Calculations on vanadium at the Si position complexed with P at the Si position in 4H-silicon carbide (4H polytype, charge +1, spin 1/2, on the quasi-cubic site of Si and the quasi-cubic site of Si, about C1 symmetry, nucleus: Si with 4 C at 1.87 to 1.89 Å, 3.15 Å from the atom with the most spin) with r2SCAN on HSE06 geometries yield a net spin on the atom (in its Voronoi cell) of 0.011 electrons. Calculations on Si at the Zr position complexed with N at the O position in monoclinic zirconia (P2₁/c, monoclinic) (charge +2, spin 1/2, on the O site with 3 Zr at a mean 2.09 Å, about C1 symmetry, nucleus: N with 1 O at 1.36 Å, 1 Si at 1.84 Å and 1 Zr at 2.24 Å, part of the defect and with the most spin) with r2SCAN on HSE06 geometries yield a net spin on the atom (in its Voronoi cell) of 0.731 electrons. With PBEsol on HSE06 geometries, we obtain for Cu in an interstitial position complexed with Lu at the Hf position in baddeleyite-type hafnium oxide (charge +1, spin 1/2, about C1 symmetry, nucleus: Hf with 7 O at 2.05 to 2.24 Å and 1 Cu at 2.55 Å, 2.55 Å from the atom with the most spin) a net spin on the atom (in its Voronoi cell) of -0.005 electrons. With r2SCAN on HSE06 geometries, we obtain for Au at the Sn position in rutile tin dioxide (P4₂/mnm, tetragonal) (charge 0, spin 1/2, about C2h symmetry, nucleus: Sn with 6 O at 2.05 to 2.07 Å, 5.73 Å from the atom with the most spin, mean of 4 alike) a net spin on the atom (in its Voronoi cell) of 0.000 electrons. With DD-PBE0 on HSE06 geometries, we obtain for O in an interstitial position complexed with substitutional Se in diamond cubic silicon (charge +1, spin 1/2, about Cs symmetry, nucleus: Si with 3 Si at 2.34 Å and 1 Se at 2.43 Å, 4.22 Å from the atom with the most spin) (remark: probably depends on the cell's size) a net spin on the atom (in its Voronoi cell) of 0.064 electrons. Calculations on P at the Si position complexed with Ga at the Si position in alpha-quartz silica (charge +1, spin 1/2, about C1 symmetry, nucleus: P with 4 O at 1.50 to 1.54 Å, part of the defect, 4.32 Å from the atom with the most spin) with hybrid DFT (HSE06) (remark: HSE06, which gave the structure, may spread the hole too far) yield a net spin on the atom (in its Voronoi cell) of 0.000 electrons. Calculations on Hf at the Al position complexed with C at the N position in wurtzite aluminum nitride (P6₃mc, hexagonal) (charge -1, spin 1/2, about Cs symmetry, nucleus: Hf with 1 C at 2.05 Å and 3 N at 2.06 to 2.14 Å, part of the defect and with the most spin) with DD-PBE0 on HSE06 geometries yield a net spin on the atom (in its Voronoi cell) of 0.275 electrons. With r2SCAN on HSE06 geometries, we obtain for Si at the As position complexed with Si at the As position in zinc-blende gallium arsenide (charge -1, spin 1/2, about C2v symmetry, nucleus: Si with 4 Ga at 2.38 to 2.44 Å, part of the defect and with the most spin, mean of 2 alike) (remark: probably depends on the cell's size) a net spin on the atom (in its Voronoi cell) of 0.123 electrons. With PBEsol on HSE06 geometries, we obtain for F on O's site next to F on O's site in alpha-Al2O3 (R-3c) (charge -1, spin 1/2, about C1 symmetry, nucleus: F with 2 Al at 1.89 to 1.93 Å and 1 F at 2.06 Å, part of the defect, 1.89 Å from the atom with the most spin) (remark: this charge is never the stable one) a net spin on the atom (in its Voronoi cell) of 0.049 electrons. Calculations on Si at the Hf position complexed with C at the O position in HZO (HfZrO₄) (Pc, monoclinic) (polar orthorhombic phase, Hf and Zr in alternate (001) planes, charge -1, spin 1/2, on the O site with 2 Hf and 2 Zr at a mean 2.19 Å, about C1 symmetry, nucleus: Hf with 6 O at 2.04 to 2.36 Å and 1 C at 2.35 Å, 2.35 Å from the atom with the most spin) with r2SCAN on HSE06 geometries (remark: this charge is never the stable one) yield a net spin on the atom (in its Voronoi cell) of 0.038 electrons. With hybrid DFT (HSE06), we obtain for Y at the Hf position complexed with La at the Hf position in tetragonal hafnium silicate (HfSiO₄) (I4₁/amd, tetragonal) (charge 0, spin 1, about C1 symmetry, nucleus: Hf with 8 O at 2.03 to 2.29 Å, 2.09 Å from the atom with the most spin) (remark: the defect's images may have set the spin's place) a net spin on the atom (in its Voronoi cell) of -0.013 electrons, a net s spin on the atom (in its PAW sphere) of -0.001 electrons, a net p spin on the atom (in its PAW sphere) of -0.001 electrons and a net d spin on the atom (in its PAW sphere) of -0.012 electrons. Calculations on Li at the Ga position in 3C-gallium phosphide (charge -1, spin 1/2, about C3v symmetry, nucleus: Ga with 4 P at 2.36 to 2.37 Å, 4.39 Å from the atom with the most spin, mean of 3 alike) with DD-PBE0 on HSE06 geometries yield a net spin on the atom (in its Voronoi cell) of -0.001 electrons. With PBEsol on HSE06 geometries, we obtain for Y on Zr's site next to Y on Zr's site in ZrSiO4 (I41/amd) (charge -1, spin 1/2, about Cs symmetry, nucleus: Y with 8 O at 2.17 to 2.39 Å, part of the defect, 2.34 Å from the atom with the most spin) a net spin on the atom (in its Voronoi cell) of -0.004 electrons. With r2SCAN on HSE06 geometries, we obtain for Ag on Ti's site in tetragonal SrTiO3 (I4/mcm) (charge -1, spin 1, about C1 symmetry, nucleus: Ti with 6 O at 1.88 to 2.04 Å, 3.94 Å from the atom with the most spin) (remark: some of the distortion may be the host's own) a net spin on the atom (in its Voronoi cell) of 0.021 electrons. Calculations on Ir at the Si position in β-silicon nitride (charge -1, spin 1, about Cs symmetry, nucleus: Si with 4 N at 1.66 to 1.73 Å, 3.17 Å from the atom with the most spin) with r2SCAN on HSE06 geometries (remark: the ground state is unsure) yield a net spin on the atom (in its Voronoi cell) of 0.022 electrons. Calculations on Mn at the La position in hexagonal lanthanum oxide (P3̄m1, trigonal) (charge -1, spin 5/2, about C3v symmetry, nucleus: La with 7 O at 2.37 to 2.82 Å, 3.91 Å from the atom with the most spin, mean of 6 alike) with DD-PBE0 on HSE06 geometries yield a net spin on the atom (in its Voronoi cell) of 0.004 electrons. With DD-PBE0 on HSE06 geometries, we obtain for Fe at the Si position in zinc-blende SiGe (an ordered alloy, charge -2, spin 2, about Td symmetry, nucleus: Fe with 4 Ge at 2.43 Å, part of the defect and with the most spin) a net spin on the atom (in its Voronoi cell) of 3.637 electrons.